First-principles data

- MoOF₄* dissociation to MoF₄* + O* on O/Mo(110) with an initial coverage of 10.7 O atoms/nm², 1.12 nm² cell: rev-vdW-DF2 (remark: the layer has a lower arrangement that the search missed; the layer rearranges into a higher form than its reference, and a lower one may exist) r(Mo···O) of the scissile bond in the transition structure 2.48 angstrom, abs(ν_imag) at the TS, rigid slab 56 cm^-1, total net Bader charge of the adsorbed species in the TS geometry -1.56 e, zero-point energy correction to the forward activation energy -0.03 eV